r²SCAN predicts that Ca8Pt2Sb (#12) has a formation energy of -0.7 eV/atom. r²SCAN+rVV10 gives TlNdP2S7 (#14) a formation energy of -0.9 eV/atom. r²SCAN gives ZrCo2Zn20 (#227) a formation energy of -0.2 eV/atom. r²SCAN+U predicts that MgV6O15 (#8) has a formation energy of -2.4 eV/atom. r²SCAN predicts that Ge3(PO4)F3 (#146) has a formation energy of -2.0 eV/atom. r²SCAN predicts that SrLa2ThN4 (#42) has a formation energy of -1.5 eV/atom. r²SCAN+rVV10 gives Sr3Sn2As4 (#15) a formation energy of -1.0 eV/atom. r²SCAN gives CaTiIrO6 (#163) a formation energy of -2.2 eV/atom.